Compound; Symmetry; Functional; net magnetization [μB per atom]
Ni3 Ta1; P2_1/m; DFT (r2SCAN); 0.0